First-principles data

In3Te4 (R-3m), under biaxial strain of +1% in the (0001) plane | optB86b-vdW | DOS near EF (about ±0.2 eV): 0.263 states/eV per atom | total energy per atom referenced to zero strain: 1.103 meV atom⁻¹ | average in-plane normal stress (+ tensile, − compressive): 0.603 GPa
MgYGaGe2 (P3m1) | WC | DOS near EF (about ±0.2 eV): 0.172 states/eV per atom
Mg4RhPd2Au (R-3m), -1% axial strain in the [0001] direction | DFT (r2SCAN) | DOS near EF (about ±0.2 eV): 0.401 states/eV per atom | total energy per atom referenced to zero strain: 0.828 meV atom⁻¹ | uniaxial stress (+ tensile, − compressive): -1.714 GPa
BaCrNiAs2 (I-4m2), pressure: 8 GPa | LAK (remark: doubtful) | DOS near EF (about ±0.2 eV): 0.252 states/eV per atom | spin polarization P close to the Fermi level: 95.86 % | largest local magnetic moment (spin contribution): 2.925 Bohr magnetons